DFT results

Crystal & Symmetry & Theory & Result \\
\hline
HfTeS & P3m1 & r2SCAN+rVV10 & ε_2^inter(3 eV) 4.6; ε_2^inter(5 eV) 8.1 \\
Au6Cu2Ge & C2/m, #12 & DFT (r2SCAN) & ε_2^inter(3 eV) 9.9; ε_2^inter(5 eV) 5.7 \\
CuNiFe2 & P4mm, #99 & DFT (r2SCAN) & ε_2^inter(3 eV) 14; ε_2^inter(5 eV) 5.8 \\
Au2Ag3La3 & P-62m, #189 & DFT (r2SCAN) & ε_2^inter(0.5 eV) 95; ε_2^inter(0.75 eV) 44; ε_2^inter(1 eV) 30; ε_2^inter(1.25 eV) 18; ε_2^inter(1.5 eV) 17; ε_2^inter(2 eV) 13 \\